Computed values

Formula & System & Theory & Remark & Result \\
\hline
Ir_3/TiO$_2$(110) (rutile, clean surface) & lowest heaped or upright form & r2SCAN+rVV10 & depends on the slab's thickness & shortest Ir-Ir bond length in the cluster 2.38 angstrom; nearest-neighbor distance to a surface O atom 2.08 angstrom; Bader net charge on the supported cluster (positive = electron-deficient) 0.47 e; cluster-projected net spin moment, Hirshfeld scheme 2.9 μB; E$_{adh}$ (vs. isolated cluster at its as-adsorbed geometry, positive if bound) 5.41 eV \\
Ir_2 cluster on β-Si$_3$N$_4$(10$\bar{1}$0) with 4.5 NH$_2$ and 4.5 NH groups per nm² & lowest heaped or upright form & r2SCAN+rVV10 & may include a change of the surface itself; an atom lies within the surface & shortest Ir-Ir bond length in the cluster 2.25 angstrom; nearest-neighbor distance to a surface N atom 2.11 angstrom; Bader net charge on the supported cluster (positive = electron-deficient) -0.28 e; cluster-projected net spin moment, Hirshfeld scheme 2.0 μB; E$_{adh}$ (vs. isolated cluster at its as-adsorbed geometry, positive if bound) 2.73 eV \\
2-atom Ir cluster on bare bixbyite In2O3(111) & lowest form found, including any reaction with the surface & r2SCAN+rVV10 & it reacts with the surface, and a lower structure may well be missing & shortest Ir-Ir bond length in the cluster 2.31 angstrom; nearest-neighbor distance to a surface O atom 1.82 angstrom; Bader net charge on the supported cluster (positive = electron-deficient) 0.07 e; cluster-projected net spin moment, Hirshfeld scheme 0.0 μB; E$_{adh}$ (vs. isolated cluster at its as-adsorbed geometry, positive if bound) 6.05 eV \\
Ir_2 cluster on α-cristobalite SiO$_2$(101) with 4.9 Si-CH$_3$ groups per nm² & lowest flat-lying form & r2SCAN+rVV10 & the flat form isn't level & shortest Ir-Ir bond length in the cluster 2.22 angstrom; nearest-neighbor distance to a surface H atom 1.98 angstrom; Bader net charge on the supported cluster (positive = electron-deficient) 0.00 e; cluster-projected net spin moment, Hirshfeld scheme 3.9 μB; E$_{adh}$ (vs. isolated cluster at its as-adsorbed geometry, positive if bound) 0.79 eV \\
a 2-atom Ir cluster on bare RuO2(110) & lowest heaped or upright form & PBEsol & includes a change of the slab's own moment; the slab's magnetism may be an artefact & shortest Ir-Ir bond length in the cluster 2.19 angstrom; nearest-neighbor distance to a surface O atom 1.96 angstrom; Bader net charge on the supported cluster (positive = electron-deficient) 0.49 e; cluster-projected net spin moment, Hirshfeld scheme 1.2 μB; E$_{adh}$ (vs. isolated cluster at its as-adsorbed geometry, positive if bound) 3.96 eV \\
Ir_5 on clean IrO$_2$(110) & lowest flat-lying form & r2SCAN+rVV10 & the thin slab distorts & shortest Ir-Ir bond length in the cluster 2.34 angstrom; nearest-neighbor distance to a surface O atom 1.95 angstrom; Bader net charge on the supported cluster (positive = electron-deficient) 1.69 e; cluster-projected net spin moment, Hirshfeld scheme 3.5 μB; E$_{adh}$ (vs. isolated cluster at its as-adsorbed geometry, positive if bound) 13.24 eV \\
Ir_4 on clean RuAl(110) & lowest flat-lying form & PBEsol & - & shortest Ir-Ir bond length in the cluster 2.42 angstrom; nearest-neighbor distance to a surface Al atom 2.43 angstrom; Bader net charge on the supported cluster (positive = electron-deficient) -1.94 e; cluster-projected net spin moment, Hirshfeld scheme 0.0 μB; E$_{adh}$ (vs. isolated cluster at its as-adsorbed geometry, positive if bound) 14.48 eV \\
a 2-atom Ir cluster on Cu(100) & lowest flat-lying form & r2SCAN+rVV10 & - & shortest Ir-Ir bond length in the cluster 2.40 angstrom; nearest-neighbor distance to a surface Cu atom 2.46 angstrom; Bader net charge on the supported cluster (positive = electron-deficient) -0.71 e; cluster-projected net spin moment, Hirshfeld scheme 2.2 μB; E$_{adh}$ (vs. isolated cluster at its as-adsorbed geometry, positive if bound) 7.37 eV \\
supported Ir_4 cluster on 1L PtSe$_2$ (1T polytype) & lowest heaped or upright form & r2SCAN+rVV10 & - & shortest Ir-Ir bond length in the cluster 2.46 angstrom; nearest-neighbor distance to a surface Se atom 2.40 angstrom; Bader net charge on the supported cluster (positive = electron-deficient) 0.13 e; cluster-projected net spin moment, Hirshfeld scheme 0.0 μB; E$_{adh}$ (vs. isolated cluster at its as-adsorbed geometry, positive if bound) 6.60 eV \\
Ir cluster with 4 atoms on Mo(110) & lowest heaped or upright form & r2SCAN+rVV10 & - & shortest Ir-Ir bond length in the cluster 2.49 angstrom; nearest-neighbor distance to a surface Mo atom 2.40 angstrom; Bader net charge on the supported cluster (positive = electron-deficient) -2.21 e; cluster-projected net spin moment, Hirshfeld scheme 0.0 μB; E$_{adh}$ (vs. isolated cluster at its as-adsorbed geometry, positive if bound) 16.42 eV \\
Ir_4 on NH-terminated TiN(111), NH filling every site of the next N layer & lowest heaped or upright form & r2SCAN+rVV10 & an idealized termination & shortest Ir-Ir bond length in the cluster 2.39 angstrom; nearest-neighbor distance to a surface N atom 2.00 angstrom; Bader net charge on the supported cluster (positive = electron-deficient) 0.13 e; cluster-projected net spin moment, Hirshfeld scheme 0.0 μB; E$_{adh}$ (vs. isolated cluster at its as-adsorbed geometry, positive if bound) 4.79 eV \\
cluster of 4 Ir atoms on the bare (010) surface of α-MoO$_3$ & lowest heaped or upright form & r2SCAN+rVV10 & an atom lies within the surface & shortest Ir-Ir bond length in the cluster 2.40 angstrom; nearest-neighbor distance to a surface O atom 1.97 angstrom; Bader net charge on the supported cluster (positive = electron-deficient) 1.87 e; cluster-projected net spin moment, Hirshfeld scheme 1.8 μB; E$_{adh}$ (vs. isolated cluster at its as-adsorbed geometry, positive if bound) 7.16 eV \\